With harmonic transition-state theory on rev-vdW-DF2, we obtain for acac ligand loss from Al(acac)* to give Al* + acac* on Ru(10-11) (acac: acetylacetonate) (remark: this method missed its lab check on barriers; the barrier may be too low, as DFT didn't follow the whole path) a log10 of the forward rate constant in s⁻¹ (200 °C) of -0.7, a log10 of the forward rate constant in s⁻¹ (300 °C) of 1.8, a log10 of the forward rate constant in s⁻¹ (400 °C) of 3.5 and a log10 of the backward rate constant in s⁻¹ (300 °C, per site at unit coverages) of 2.6.

With harmonic transition-state theory on r2SCAN+rVV10//rev-vdW-DF2, we obtain for the acac-release step SiH2OC(CH3)(CHC(CH3)(O))* ⟶ acac* + SiH2* at the Ir(111) surface (acac: acetylacetonate) (remark: the same calculation in rev-vdW-DF2 missed its lab check on barriers; a pose with a barely broken bond is lower; only an estimate, as no saddle converged; further bonds break past the saddle) a log10 of the forward rate constant in s⁻¹ (200 °C) of 11.6, a log10 of the forward rate constant in s⁻¹ (300 °C) of 12.0 and a log10 of the forward rate constant in s⁻¹ (400 °C) of 12.3.

With harmonic transition-state theory on optB88-vdW//rev-vdW-DF2, we obtain for the surface reaction AlF(ads) + H(ads) → Al(ads) + HF(ads) on Mo(321) (remark: the same calculation in rev-vdW-DF2 missed its lab check on barriers) a log10 of the forward rate constant in s⁻¹ (200 °C, per site at unit coverages) of -11.8, a log10 of the forward rate constant in s⁻¹ (300 °C, per site at unit coverages) of -7.4, a log10 of the forward rate constant in s⁻¹ (400 °C, per site at unit coverages) of -4.3 and a log10 of the backward rate constant in s⁻¹ (300 °C, per site at unit coverages) of 10.6.

With harmonic transition-state theory on optB88-vdW//rev-vdW-DF2, we obtain for the reaction Si2* → 2 Si* on Si-terminated NiSi2(111) (remark: the same calculation in rev-vdW-DF2 missed its lab check on barriers; an adsorbate's atoms are at most weakly bonded to each other) a log10 of the forward rate constant in s⁻¹ (200 °C) of 12.3, a log10 of the forward rate constant in s⁻¹ (300 °C) of 12.3 and a log10 of the forward rate constant in s⁻¹ (400 °C) of 12.3.

Calculations on splitting of chemisorbed SiH3Cl into adsorbed SiH3 and a chlorine adatom on Si-terminated C54-type TiSi2(111) with harmonic transition-state theory on optB88-vdW//rev-vdW-DF2 (remark: the same calculation in rev-vdW-DF2 missed its lab check on barriers; a pose with a barely broken bond is lower) yield a log10 of the forward rate constant in s⁻¹ (200 °C) of 7.3, a log10 of the forward rate constant in s⁻¹ (300 °C) of 7.9 and a log10 of the forward rate constant in s⁻¹ (400 °C) of 8.3.

With harmonic transition-state theory on RPBE//rev-vdW-DF2, we obtain for the surface reaction CH3C(C)CH3_ads → CH3C(C)CH2_ads + H_ads on single-crystal Rh(111) a log10 of the forward rate constant in s⁻¹ (200 °C) of 4.8, a log10 of the forward rate constant in s⁻¹ (300 °C) of 6.2, a log10 of the forward rate constant in s⁻¹ (400 °C) of 7.2 and a log10 of the backward rate constant in s⁻¹ (300 °C, per site at unit coverages) of 7.4.

With harmonic transition-state theory on RPBE//rev-vdW-DF2, we obtain for Al(N(CH3)2)2F(ad) → Al(N(CH3)2)F(ad) + N(CH3)2(ad) on CoAl(110) (Al/Co-terminated) (remark: the barrier may be far too high, as the path may not begin at the reactant's lowest pose) a log10 of the forward rate constant in s⁻¹ (200 °C) of 3.9, a log10 of the forward rate constant in s⁻¹ (300 °C) of 5.4, a log10 of the forward rate constant in s⁻¹ (400 °C) of 6.4, a log10 of the backward rate constant in s⁻¹ (300 °C, per site at unit coverages) of 5.9 and a log10 of the reaction probability per collision from the gas (300 °C) of -5.6.

With harmonic transition-state theory on r2SCAN+rVV10//rev-vdW-DF2, we obtain for the reaction CNH* → CN* + H* on Mo/N-terminated β-Mo2N(001) (remark: the same calculation in rev-vdW-DF2 missed its lab check on barriers; the program warned about an electronic state) a log10 of the forward rate constant in s⁻¹ (200 °C) of 5.6, a log10 of the forward rate constant in s⁻¹ (300 °C) of 7.0 and a log10 of the forward rate constant in s⁻¹ (400 °C) of 7.9.

Calculations on the reaction CH3NC* → CH2NC* + H* on Al/Ir-terminated IrAl(110) with harmonic transition-state theory on RPBE//rev-vdW-DF2 yield a log10 of the forward rate constant in s⁻¹ (200 °C) of -2.4, a log10 of the forward rate constant in s⁻¹ (300 °C) of 0.0, a log10 of the forward rate constant in s⁻¹ (400 °C) of 1.7 and a log10 of the backward rate constant in s⁻¹ (300 °C, per site at unit coverages) of 7.1.

Calculations on *CH3NH2 → *CH2NH2 + *H on the Hf/N-terminated HfN(100) facet with harmonic transition-state theory on optB88-vdW//rev-vdW-DF2 (remark: the same calculation in rev-vdW-DF2 missed its lab check on barriers; the program warned about an electronic state) yield a log10 of the forward rate constant in s⁻¹ (200 °C) of -1.3, a log10 of the forward rate constant in s⁻¹ (300 °C) of 1.0, a log10 of the forward rate constant in s⁻¹ (400 °C) of 2.6, a log10 of the backward rate constant in s⁻¹ (300 °C, per site at unit coverages) of -1.7 and a log10 of the reaction probability per collision from the gas (300 °C) of -4.9.

With harmonic transition-state theory on optB88-vdW//rev-vdW-DF2, we obtain for Ni(CO)* → Ni* + CO* on the Ni/Si-terminated NiSi(111) surface (remark: the same calculation in rev-vdW-DF2 missed its lab check on barriers) a log10 of the forward rate constant in s⁻¹ (200 °C) of -1.0, a log10 of the forward rate constant in s⁻¹ (300 °C) of 1.4, a log10 of the forward rate constant in s⁻¹ (400 °C) of 3.1 and a log10 of the backward rate constant in s⁻¹ (300 °C, per site at unit coverages) of 9.0.

With harmonic transition-state theory on RPBE//rev-vdW-DF2, we obtain for *CH3CHCH → *CH3CCH + *H on the N/Ti-terminated TiN(100) facet a log10 of the forward rate constant in s⁻¹ (200 °C) of -4.4, a log10 of the forward rate constant in s⁻¹ (300 °C) of -1.4, a log10 of the forward rate constant in s⁻¹ (400 °C) of 0.6 and a log10 of the backward rate constant in s⁻¹ (300 °C, per site at unit coverages) of 11.5.

Calculations on the transfer of a single iodine atom from adsorbed Al(N(CH3)2)I2 to the aluminum-terminated Al3Ti(110) surface leaving adsorbed Al(N(CH3)2)I with harmonic transition-state theory on RPBE//rev-vdW-DF2 yield a log10 of the forward rate constant in s⁻¹ (200 °C) of 11.9, a log10 of the forward rate constant in s⁻¹ (300 °C) of 12.0, a log10 of the forward rate constant in s⁻¹ (400 °C) of 12.1, a log10 of the backward rate constant in s⁻¹ (300 °C, per site at unit coverages) of 10.4 and a log10 of the reaction probability per collision from the gas (300 °C) of 0.0.

Calculations on the surface reaction TaCl5(ads) + AlCl2(ads) → TaCl4(ads) + AlCl3(ads) on Al-terminated Al3Ta(110) with harmonic transition-state theory on RPBE//rev-vdW-DF2 yield a log10 of the forward rate constant in s⁻¹ (200 °C, per site at unit coverages) of 9.9, a log10 of the forward rate constant in s⁻¹ (300 °C, per site at unit coverages) of 10.3 and a log10 of the forward rate constant in s⁻¹ (400 °C, per site at unit coverages) of 10.6.

Calculations on the surface reaction SiHI* → SiI* + H* on the Ni-terminated δ-Ni2Si(100) surface (axes b < a < c) with harmonic transition-state theory on r2SCAN+rVV10//rev-vdW-DF2 (remark: the same calculation in rev-vdW-DF2 missed its lab check on barriers) yield a log10 of the forward rate constant in s⁻¹ (200 °C) of 10.1, a log10 of the forward rate constant in s⁻¹ (300 °C) of 10.6 and a log10 of the forward rate constant in s⁻¹ (400 °C) of 11.0.

With harmonic transition-state theory on rev-vdW-DF2, we obtain for the TiI4* + AlCl2* ⟶ AlCl2I* + TiI3* step at the Al-terminated γ-TiAl (110) slab (remark: this method missed its lab check on barriers; an adsorbed state has a lower form, perhaps behind a barrier; DFT didn't follow the whole path) a log10 of the forward rate constant in s⁻¹ (200 °C, per site at unit coverages) of 11.2, a log10 of the forward rate constant in s⁻¹ (300 °C, per site at unit coverages) of 11.3 and a log10 of the forward rate constant in s⁻¹ (400 °C, per site at unit coverages) of 11.4.

Calculations on the reaction AlBrCl3* → AlBrCl2* + Cl* on Al/Sc-terminated Al3Sc(111) with harmonic transition-state theory on RPBE//rev-vdW-DF2 yield a log10 of the forward rate constant in s⁻¹ (200 °C) of 8.1, a log10 of the forward rate constant in s⁻¹ (300 °C) of 8.9, a log10 of the forward rate constant in s⁻¹ (400 °C) of 9.4 and a log10 of the backward rate constant in s⁻¹ (300 °C, per site at unit coverages) of 3.7.

With harmonic transition-state theory on rev-vdW-DF2, we obtain for the splitting of adsorbed SiI4 into adsorbed SiI3 and one iodine adatom on the silicon-terminated (210) face of TiSi (axis lengths b < c < a) (remark: this method missed its lab check on barriers; an adsorbate has partly split; it probably has a faster way to split) a log10 of the forward rate constant in s⁻¹ (200 °C) of 11.4, a log10 of the forward rate constant in s⁻¹ (300 °C) of 11.5, a log10 of the forward rate constant in s⁻¹ (400 °C) of 11.6 and a log10 of the backward rate constant in s⁻¹ (300 °C, per site at unit coverages) of 9.3.

Calculations on the reaction MoBr* → Mo* + Br* on Si-terminated tetragonal MoSi2(112) with harmonic transition-state theory on RPBE//rev-vdW-DF2 yield a log10 of the forward rate constant in s⁻¹ (200 °C) of 2.1, a log10 of the forward rate constant in s⁻¹ (300 °C) of 3.9, a log10 of the forward rate constant in s⁻¹ (400 °C) of 5.2 and a log10 of the backward rate constant in s⁻¹ (300 °C, per site at unit coverages) of 9.8.

Calculations on the reaction CH3N(C)CH2CNCH* + O* → CH3N(C)CH2CNC* + OH* on the Ni(111) surface with harmonic transition-state theory on rev-vdW-DF2 (remark: this method missed its lab check on barriers) yield a log10 of the forward rate constant in s⁻¹ (200 °C, per site at unit coverages) of 1.1, a log10 of the forward rate constant in s⁻¹ (300 °C, per site at unit coverages) of 3.2, a log10 of the forward rate constant in s⁻¹ (400 °C, per site at unit coverages) of 4.8 and a log10 of the backward rate constant in s⁻¹ (300 °C, per site at unit coverages) of 3.2.

With harmonic transition-state theory on r2SCAN+rVV10//rev-vdW-DF2, we obtain for BHN(C(CH3)(NCH3))(CH3)* → BN(C(CH3)(NCH3))(CH3)* + H* on the Cu(111) surface (remark: the same calculation in rev-vdW-DF2 missed its lab check on barriers) a log10 of the forward rate constant in s⁻¹ (200 °C) of 11.6, a log10 of the forward rate constant in s⁻¹ (300 °C) of 12.0, a log10 of the forward rate constant in s⁻¹ (400 °C) of 12.3 and a log10 of the backward rate constant in s⁻¹ (300 °C, per site at unit coverages) of 10.3.

Calculations on *CH3N(C)CH2CH2NCH3 → *CH3N(C)CH2CH2NCH2 + *H on the Al/Ni-terminated NiAl(110) facet with harmonic transition-state theory on rev-vdW-DF2 (remark: this method missed its lab check on barriers) yield a log10 of the forward rate constant in s⁻¹ (200 °C) of 5.0, a log10 of the forward rate constant in s⁻¹ (300 °C) of 6.3, a log10 of the forward rate constant in s⁻¹ (400 °C) of 7.3 and a log10 of the backward rate constant in s⁻¹ (300 °C, per site at unit coverages) of 6.1.